DFT results

| Compound | System | Theory | Remark | Barrier height for polarization switching [meV per formula unit] | Relative energy of the reversed state (initial state = 0, dopants not redistributed) [meV per formula unit] | P_sp (half the switching charge along c) [μC/cm2] |
|---|---|---|---|---|---|---|
| Mg-doped polar orthorhombic HfO2 (Pca2₁) with Mg on 3.12% of cation sites and charge-compensating vacancies on 1.56% of O sites | +1% biaxially strained (001) film, disorder represented by a single Hf31MgO63 SQS, concerted polarization flip along the tetragonal pathway | r²SCAN+rVV10 | not checked against measurements; the tetragonal structure is distorted | 67.5 | 8.8 | 46.9 |